We ran LAK on r²SCAN geometries on an O atom (bonded to 2 In and 2 Ga; 2.81 Å from the defect) at interstitial H (charge +1; as a hydroxyl; nearest metals Zn at 2.5 Å, In at 2.8 Å, In at 2.8 Å, Ga at 3.0 Å and In at 3.1 Å) in amorphous InGaZnO4 cooled from the melt at 270 K/ps (remark: such values missed their lab check; a learned potential made the glass) and found that its ¹⁷O C_Q is 3.05 MHz.